DFT results

compound	symmetry	theory	remark	result
Sm$_{2}$Cu(SO$_{4}$)$_{2}$(TeO$_{3}$)$_{2}$	No. 2	r2SCAN+U	-	mean Bader charge (Sm) 2.33 e; mean Bader charge (Cu) 1.27 e; mean Bader charge (Te) 2.43 e; mean Bader charge (S) 4.08 e; mean Bader charge (O) -1.35 e
TaMnNi	No. 74	r²SCAN	-	quadrupole coupling size (Mn) 13.7 MHz; highest NQR line (Mn) 3.83 MHz; field gradient Vzz (Ni) 1.90 ×10²¹ V/m²; field gradient's asymmetry (Ni) 0.98; quadrupole coupling size (Ni) 7.44 MHz; highest NQR line (Ni) 4.27 MHz
Cs2TiBr4	I4/mmm	r2SCAN+U+rVV10	-	mean Bader charge (Cs) 0.85 e; mean Bader charge (Ti) 1.47 e; mean Bader charge (Br) -0.79 e
SrCaCl$_{2}$F$_{2}$	No. 129	r²SCAN	-	electron density of states mass 0.65 m_e; effective density of conduction states at 300 K 1.3e+19 per cm³; distance to the next conduction band 0.27 eV; hole mass 3.8 m_e; hole density of states mass 6.4 m_e; effective density of valence states at 300 K 4e+20 per cm³
Cs$_{2}$PaI$_{4}$Cl$_{2}$	No. 12	r2SCAN+rVV10	-	distance to the next valence band of its spin 1.70 eV; distance to the valence top of the other spin 1.73 eV
MnPtSb	No. 216	r²SCAN	-	elastic constant (C11) 152 GPa; elastic constant (C12) 101 GPa; elastic constant (C44) 44.1 GPa
Ni$_{2}$Pt	No. 62	r²SCAN	-	energy of formation -0.10 eV per atom
Na$_{2}$ZnBe$_{2}$O$_{4}$	No. 12	r2SCAN shifted to the HSE06 gap	-	onset of direct absorption at 1 per μm 5.66 eV; theoretical onset above band gap 1.46 eV; onset of direct absorption at 10 per μm 6.26 eV; direct absorption at 589 nm 0.00 per μm; efficiency of an ideal solar cell 0.5 μm thick by direct absorption 0.0 %
ScCoPtAl	F-43m	r²SCAN	-	colour CIELAB (L*) 74; colour CIELAB (a*) -3; colour CIELAB (b*) 3; colour CIELAB (C*) 4
TiPtGa$_{2}$	No. 63	r²SCAN	-	electrons per atom (filled shells, Ga 4p) 2.4; band centre from the Fermi level (filled shells, Ga 4p) -3.98 eV
NaVF6	C2/m	r²SCAN	-	mean Bader charge (Na) 0.92 e; mean Bader charge (V) 2.65 e; mean Bader charge (F) -0.60 e
SrCrF$_{6}$	No. 148	r2SCAN+U	-	mean Bader basin volume (Sr) 17.8 Å³; mean Bader basin volume (Cr) 6.3 Å³; mean Bader basin volume (F) 15.8 Å³
AgGaAl$_{14}$	No. 38	r²SCAN	-	width of hyperbolic range 0.00 eV; mean interband ε2 from 800 to 2500 nm 123
SrMnRuGe$_{2}$	No. 119	r²SCAN	metallic, and in good metals electrons carry most of the heat	bulk over shear modulus 1.51; longitudinal sound speed 4.64 km/s; transverse sound speed 2.75 km/s; mean sound speed 3.05 km/s; Debye temperature 339 K; minimum lattice thermal conductivity 0.79 W/(m K)
Ag$_{4}$SnTe$_{5}$	No. 87	r2SCAN+rVV10	-	plasma frequency 4.53 eV; rms Fermi velocity 6.25 ×10⁵ m/s; resistivity times mean free path 15.7 ×10⁻¹⁶ Ω m²; lowest plasma frequency 4.24 eV; highest plasma frequency 5.06 eV; resistivity times mean free path along best axis 12.6 ×10⁻¹⁶ Ω m²
NiZnGa$_{4}$	No. 124	r²SCAN	-	states at the Fermi level per eV per atom of its element (Ni 3d) 0.48; states at the Fermi level per eV per atom of its element (Zn 3d) 0.012; states at the Fermi level per eV per atom of its element (Ga 4s) 0.078; states at the Fermi level per eV per atom of its element (Ga 4p) 0.28
Mg$_{2}$IrSi	No. 194	r²SCAN	-	volume 16.6 Å³ per atom
C$_{26}$H$_{22}$Bi$_{2}$Br$_{6}$S$_{4}$	No. 2	r2SCAN+rVV10	-	electron mass (at 19° from a) 0.60 m_e; electron mass (at 8° from [1−1−1]) 2.8 m_e; electron mass (at 23° from [1−11]) 17 m_e
Cu$_{2}$ZrSn	No. 194	r²SCAN	-	theoretical band gap 0.00 eV
Ba$_{6}$PSe$_{4}$	No. 63	r2SCAN+rVV10	-	nearest neighbours (Ba–Se) 3.24 Å; nearest neighbours (Ba–P) 3.28 Å
Rh$_{2}$ZrGe	No. 63	r²SCAN	-	interband ε2 (3 eV) 16; interband ε2 (5 eV) 12
Ca5Ga2	Ibam	r²SCAN	-	colour CIELAB (L*) 81; colour CIELAB (a*) 0.00; colour CIELAB (b*) 0.00; colour CIELAB (C*) 0.00
GaSnF$_{5}$	No. 15	r²SCAN	-	electron mass (along c) 0.54 m_e; electron mass (normal to the bc plane) 1.7 m_e; electron mass (along b) 1.9 m_e
CuVS2	P63/mmc	r²SCAN	-	field gradient Vzz (Cu) -9.38 ×10²¹ V/m²; field gradient's asymmetry (Cu) 0.01; quadrupole coupling size (Cu) 49.9 MHz; highest NQR line (Cu) 25.0 MHz; field gradient Vzz (V) -3.74 ×10²¹ V/m²; field gradient's asymmetry (V) 0.77